Computed values

Calculations on cubic CsPbCl3 [Pm-3m] with r2SCAN+D3(BJ) yield a formation energy of -1.79 eV/atom.
With PBE, we obtain for the (10-10) surface of 2H-AuAlO2 [P63/mmc] (7.6 Å film) a mean distance to the nearest neighbour of 1.959 Å, a distance between the film's outermost nuclei of 6.925 Å and a shortest distance between two atoms of 1.846 Å.